{"compound": "Mn23B6", "space_group": "Fm-3m", "method": "r²SCAN", "D_calc [g cm⁻³]": 6.76, "ΔE vs. competing phases [meV atom⁻¹]": 41, "E_coh [eV per atom]": 3.99, "density of states at the Fermi energy [per eV per atom]": 0.57}
{"compound": "K5Br4Cl", "space_group": "I4/m", "method": "r2SCAN+rVV10", "D_calc [g cm⁻³]": 2.69, "ΔE vs. competing phases [meV atom⁻¹]": 3, "E_coh [eV per atom]": 3.22}